First-principles data

* YNbO4 (space group P2/c), started as Pc: LDA (remark: doubtful: it includes the strain energy of another functional's geometry) ΔE (vs. P2/c phase) 0.01 meV atom⁻¹